Simulation summary

compound; symmetry; case; theory; isotropic hyperfine parameter A_iso of ¹⁴N [MHz]; dipolar hyperfine coupling T of ¹⁴N (A∥ = A_iso + 2T) [MHz]; CQ(¹⁴N) [MHz]; quadrupolar asymmetry parameter ηQ; net spin within the atom's Voronoi cell [electrons]; s contribution to the site's PAW-sphere spin magnetisation [electrons]
wurtzite AlN; P63mc; Os on Al's site, charge -1, spin 1, about C3v symmetry, nucleus: N with 3 Al at 1.87 Å and 1 Os at 2.17 Å, 2.17 Å from the atom with the most spin; HSE06; -1.11; -0.47; 1.94; 0.00; 0.027; -0.001